tetragonal Fe5Co4Pd in P4/m by PET-OMat-S (machine-learned potential) → c44 105.3 GPa, isotropic Poisson ratio (VRH) 0.365, polycrystalline longitudinal elastic wave velocity vl 5.283 km/s, speed of sound (shear waves, polycrystal) 2.433 km/s, Debye characteristic temperature from elastic data 356.5 K
trigonal WMoSSe3 in P3m1 by GLLB-SC → calculated minimum direct band gap 1.807 eV